Calculated properties

compound  space group  system  functional  E$_{surf}$ with the bulk solid and H$_2$ molecules as reference states [J/m2]
GeSi3  P3m1  (11-20) surface, 7.7 Å film, hydrogen-capped  MACE-MPA-0 (machine-learned potential)  0.086
SnSi2Ge3  Imm2  (010) surface, 6.1 Å film, hydrogen-capped  r2SCAN  0.234